We ran HSE06 on silver gallium tin oxide (AgGaSnO4) (space group #82) (at the lattice parameters of AgScSnO4) and found that its calculated energy gap is 2.37 eV.